DFT results

* aqueous [Co(CH3S)(H2O)5]⁺, octahedral, quartet, ligand bound by 1 thiol S; ligand, in any protonation state: methanethiolate: B3LYP-D4/C-PCM with 12 explicit outer waters mean bond length from Co to the ligand's thiol S 2.389 Å, mean Co–O(water) bond distance 2.186 angstrom, hydrogen-bond number N<sub>HB</sub> (donor: solute, acceptor: outer waters) 10, number of hydrogen bonds accepted from outer-sphere water molecules 5